First-principles data

When a Zn atom (bonded to 4 O; 3.11 Å from the defect) at an O vacancy (charge 0; the missing O was bonded to 1 In, 1 Ga and 1 Zn; nearest metals Ga at 1.6 Å, In at 1.8 Å, Zn at 1.9 Å, Zn at 3.1 Å and Zn at 3.1 Å) in InGaZnO4 in a low-density amorphous state at 5.53 g/cm³ is calculated with LAK on r2SCAN geometries (remark: such values missed their lab check; a learned potential made the glass; includes a lasting rearrangement of the glass), the ⁶⁷Zn quadrupole coupling constant (C_Q) is -17.4 MHz.